DFT results

Task: estimate the GGA-PBE result for Al₂BN₄Sc (Pm, #6).
Answer: formation energy -1.07 eV/atom